First-principles data

ωB97X-D3(BJ) run on transition state of the gas-phase ligand exchange Rh(CH2CHCHCH2)Cp + AlCl3 → Rh(CH2CHCHCH2)Cl + AlCpCl2, singlet pathway, elementary step 1 of 2 finished: Al-C internuclear distance for the bond formed in going from reactants to products = 2.09 Å, Mayer bond order of the new Al–C bond made by the reaction = 0.69
ωB97X-D3(BJ) run on gaseous AlMe(SiMe3)⁻, singlet, anion of: methyl(trimethylsilyl)aluminium finished: Al–C distance (center to ligand) = 2.051 Å, internuclear separation R(Al–Si) = 2.546 Å, θ_C-Al-Si = 92 deg
ωB97X-D3(BJ) run on gaseous AlMe2(SiH3)⁺, doublet, cation of: dimethyl(silyl)aluminium finished: Al–C distance (center to ligand) = 1.921 Å, internuclear separation R(Al–Si) = 2.759 Å, C–Al–C angle = 151 deg, min ∠C-Al-Si = 104 deg, max. bond angle C-Al-Si = 105 deg
ωB97X-D3(BJ) run on gas-phase reaction Al(CH3)3 + HCOOH → Al(HCOO)(CH3)2 + CH4 finished: distance between the Al and C atoms of the reacting bond in the first reactant = 1.96 Å, BO_Mayer(Al–C) of the reacting bond in reactant 1 = 1.05, q(Al) (Hirshfeld, reactant 1) = 0.59 e, R_H–O (reacting bond in reactant 2) = 0.97 Å, Mayer's bond order for the reacting hydrogen-oxygen bond in the second-listed reactant = 0.95